{"formula": "scandium aluminate", "sg": "R32, No. 155", "xc": "PBEsol", "D_calc [g/cm³]": 3.955, "mean nearest-neighbour distance [angstrom]": 1.936, "a-axis lattice constant [angstrom]": 5.046, "c-axis lattice parameter [angstrom]": 27.40, "mean distance d_avg of the 6 nearest atoms from the Sc site [angstrom]": 2.098, "expt.": "ScAlO3 (perovskite, Pnma): density 4.28 g/cm³"}
{"formula": "Ba2TiSnO6", "sg": "Fm-3m", "case": "+1.2% biaxial strain in the (001) plane", "xc": "r2SCANh", "computed Eg (direct) [eV]": 4.167}
{"formula": "monoclinic ZrO2", "sg": "P21/c", "case": "-2.25% biaxial strain in the (010) plane", "xc": "rigid-ion Morse (force field)", "strain-induced change in total energy [meV per atom]": 10.59, "avg. in-plane stress (+ = tension) [GPa]": -6.895}
{"formula": "Pt₂Se₄Te₂V", "sg": "C2/m, No. 12", "xc": "PBEsol", "volume per atom [Å^3/atom]": 22}